{"formula": "TlCu7Pd24S14 (thallium copper palladium sulfide)", "sg": "Cm", "xc": "r²SCAN", "volume [Å3/atom]": 16}
{"formula": "Ti3Au2C2 (titanium gold carbide)", "sg": "R-3m", "xc": "r²SCAN", "volume [Å3/atom]": 13}
{"formula": "Ca2La3Ge3 (calcium lanthanum germanide)", "sg": "P63/mcm", "xc": "r²SCAN", "volume [Å3/atom]": 29}
{"formula": "Y11Al23Ge2N36", "sg": "P1", "xc": "r2SCANh", "volume [Å3/atom]": 12}